Calculated properties

When strontium carbonate (SrCO<sub>3</sub>) (Ama2) is calculated with DFT (PBEsol) (remark: doubtful), the hole eff. mass (directional harmonic avg.) is 3.224 m_e.
We ran DFT (PBEsol) on Mg4Sn3GeN8 (P1) and found that its hole eff. mass (directional harmonic avg.) is 0.460 m_e and its alloy formation enthalpy from the Pna21 parent compounds MgGeN<sub>2</sub> and MgSnN<sub>2</sub> is 8.710 meV per atom.
When Sr<sub>2</sub>BaTe<sub>2</sub>S (C2/c) is calculated with r²SCAN+D3(BJ)+SOC, the hole eff. mass (directional harmonic avg.) is 0.419 m_e and the alloy formation enthalpy from the C2/c parent compounds BaSr<sub>2</sub>S<sub>3</sub> and BaSr<sub>2</sub>Te<sub>3</sub> is 45.03 meV per atom.
We ran PBEsol+U on Hf4Fe2PdPtSb4 (I-4) and found that its hole eff. mass (directional harmonic avg.) is 1.144 m_e.
When SnTi<sub>2</sub>ZrZn<sub>2</sub>O<sub>10</sub> (Cm) is calculated with HSE06 hybrid DFT (remark: doubtful), the hole eff. mass (directional harmonic avg.) is 3.048 m_e.
We ran DFT (PBEsol) on TlAsP<sub>2</sub>Se<sub>6</sub> (P2<sub>1</sub>) and found that its hole eff. mass (directional harmonic avg.) is 0.825 m_e.
When LaCaPTe (R3m) is calculated with mBEEF, the hole eff. mass (directional harmonic avg.) is 0.445 m_e.
We ran DFT (PBEsol) on PtCa<sub>2</sub>O<sub>4</sub> (Pbam) (remark: doubtful) and found that its hole eff. mass (directional harmonic avg.) is 2.010 m_e.
When HgCd<sub>2</sub>SeTe<sub>2</sub> (Cmc2<sub>1</sub>) is calculated with r2SCAN meta-GGA, the hole eff. mass (directional harmonic avg.) is 0.184 m_e.
When Sn<sub>2</sub>HfGeO<sub>8</sub> (Cmmm) is calculated with WC, the hole eff. mass (directional harmonic avg.) is 1.717 m_e.
We ran r2SCAN meta-GGA on Sn<sub>2</sub>FeLiO<sub>6</sub> (R3) and found that its hole eff. mass (directional harmonic avg.) is 1.975 m_e and its highest spin moment of any atom is 4.097 Bohr magnetons.
We ran DFT (PBEsol) on ordered Sc<sub>0.8</sub>Ga<sub>0.2</sub>N (Immm) and found that its hole eff. mass (directional harmonic avg.) is 0.400 m_e, its Voigt–Reuss–Hill shear modulus is 142.8 GPa, its Hill Young's modulus E<sub>H</sub> is 349.9 GPa, its Voigt-Reuss-Hill Poisson ratio ν<sub>VRH</sub> is 0.226 and its isotropic aggregate V<sub>P</sub> is 9.091 km s⁻¹.
When Ag<sub>2</sub>SrTe<sub>2</sub> (C2/c) is calculated with r2SCAN meta-GGA, the hole eff. mass (directional harmonic avg.) is 0.463 m_e.
We ran optPBE-vdW on ZnCd<sub>4</sub>Se<sub>2</sub>Te<sub>3</sub> (R3m) (remark: doubtful: the gap is so narrow that the bands may be inverted) and found that its hole eff. mass (directional harmonic avg.) is 0.133 m_e.
We ran r2SCAN meta-GGA on SrMg5Se5S (Cm) and found that its hole eff. mass (directional harmonic avg.) is 0.479 m_e and its alloy formation enthalpy from the C2/m parent compounds SrMg<sub>5</sub>Se<sub>6</sub> and SrMg<sub>5</sub>S<sub>6</sub> is 6.697 meV per atom.
We ran WC on InAlScYN<sub>4</sub> (P2/m) and found that its hole eff. mass (directional harmonic avg.) is 0.866 m_e and its alloy formation enthalpy from the P2/m parent compounds YSc<sub>2</sub>InN<sub>4</sub> and YAl<sub>2</sub>InN<sub>4</sub> is 8.457 meV per atom.
When Mg2Ge2Sb3As (C2) is calculated with mBEEF, the hole eff. mass (directional harmonic avg.) is 0.141 m_e.
We ran r2SCAN meta-GGA on YHOSe (P2<sub>1</sub>/m) (remark: doubtful) and found that its hole eff. mass (directional harmonic avg.) is 0.853 m_e.
When a free-standing 2D crystal of CaPS<sub>3</sub> (R-3) (layer count 3) is calculated with r²SCAN+D3(BJ), the hole eff. mass (directional harmonic avg.) is 2.199 m_e.
When HgGe2S2 (R-3m) is calculated with optB88-vdW, the hole eff. mass (directional harmonic avg.) is 0.456 m_e.
We ran rev-vdW-DF2 on a free-standing 2D crystal of Ag<sub>2</sub>TeCl<sub>6</sub> (R-3) (layer count 2) and found that its hole eff. mass (directional harmonic avg.) is 2.060 m_e.
When GaAlTeSe<sub>4</sub> (I-4) is calculated with DFT-LDA, the hole eff. mass (directional harmonic avg.) is 0.837 m_e, the Voigt–Reuss–Hill shear modulus is 24.47 GPa, the Hill Young's modulus E<sub>H</sub> is 57.39 GPa, the highest zone-center phonon frequency of the computed cell is 378.1 cm^-1, the Voigt-Reuss-Hill Poisson ratio ν<sub>VRH</sub> is 0.172 and the isotropic aggregate V<sub>P</sub> is 3.411 km s⁻¹.
We ran r2SCAN meta-GGA on Sr<sub>4</sub>Ba<sub>2</sub>N<sub>3</sub>H<sub>3</sub> (C2/m) (remark: doubtful) and found that its hole eff. mass (directional harmonic avg.) is 1.905 m_e.
When a free-standing 2D crystal of platinum disulphide (PtS<sub>2</sub>) (R-3m) (layer count 3) is calculated with SCAN, the hole eff. mass (directional harmonic avg.) is 0.847 m_e.